{"formula": "tetragonal GaCrTeO6(100) surface", "sg": "#102", "case": "top layer 3 O, then GaCrTe, from the bulk band edges", "xc": "hybrid DFT (HSE06)", "CBM depth below vacuum [eV]": 5.5}
{"formula": "CdZnSeS", "sg": "P3m1", "case": "(10-10) surface, ending in CdSe over ZnS, from the bulk band edges", "xc": "hybrid DFT (HSE06)", "CBM depth below vacuum [eV]": 4.1}
{"formula": "orthorhombic Na2ZnS2(110) surface", "sg": "#72", "case": "top layer Na, then S, from the bulk band edges", "xc": "DFT (r2SCAN)", "CBM depth below vacuum [eV]": 0.8}
{"formula": "beta-bismuth tetratitanate(110) surface", "case": "top layer Bi, then O, from the bulk band edges", "xc": "hybrid DFT (HSE06)", "CBM depth below vacuum [eV]": 3.3}
{"formula": "monoclinic K4Mo2O6S2·3H2O(10-1) surface", "sg": "#15", "case": "top layer half a layer of O, then half a layer of H, half a layer of O, O, H, half a layer of H, MoO, H, half a layer of O and K, from the bulk band edges", "xc": "DFT (r2SCAN)", "CBM depth below vacuum [eV]": 3.8}
{"formula": "laurionite-type barium hydroxide iodide(100) surface", "case": "top layer H, then Ba, from the bulk band edges", "xc": "hybrid DFT (HSE06)", "CBM depth below vacuum [eV]": 0.3}
{"formula": "orthorhombic Na2Mg2NiH6(110) surface", "sg": "#62", "case": "top layer NaH, then NaMg2H2, from the bulk band edges", "xc": "hybrid DFT (HSE06)", "CBM depth below vacuum [eV]": 0.9}
{"formula": "orthorhombic CaLaCuSe2S(001) surface", "sg": "#63", "case": "top layer half a layer of CaCuS, then Se, from the bulk band edges", "xc": "DFT (r2SCAN)", "CBM depth below vacuum [eV]": 4.0}
{"formula": "MnAlCrO4 spinel(110) surface", "sg": "#74", "case": "top layer half a layer of Mn, then 2 O, from the bulk band edges", "xc": "hybrid DFT (HSE06)", "CBM depth below vacuum [eV]": 1.6}
{"formula": "tetragonal FeIn(AsO4)2(101) surface", "sg": "#119", "case": "top layer In, then 2 O, from the bulk band edges", "xc": "r²SCAN+U", "CBM depth below vacuum [eV]": 6.1}
{"formula": "KPO3NH3", "sg": "P21/c", "case": "(001) surface, ending in K over O, from the bulk band edges", "xc": "hybrid DFT (HSE06)", "CBM depth below vacuum [eV]": -0.1}
{"formula": "triclinic Li4TeO5(-121) surface", "sg": "#2", "case": "top layer 0.5 O (out of Li4TeO5), then Li4TeO4.5 (out of Li4TeO5) and Li4TeO5, from the bulk band edges", "xc": "DFT (r2SCAN)", "CBM depth below vacuum [eV]": 3.9}